Within revTPSS, alpha-Sn (space group Fd-3m) is found to have a density of states within about 0.2 eV of the Fermi energy of 0.060 states/eV per atom.
benitoite-type BaZrSi3O9 (at the lattice parameters of BaTiSi3O9) was studied in GGA-PBE, where its electron effective mass equals 0.63 m0.
Within r²SCAN, hexagonal Co2RhNiP2 (space group P-62m, no. 189) (+1% [0001] uniaxial strain) is found to have a magnetic moment of 0.26 μB/atom.
Within PET-OMat-S (machine-learned potential), cubic FeCu2 (space group Fm-3m, no. 225) is found to have a ΔH_f of 0.64 eV atom⁻¹.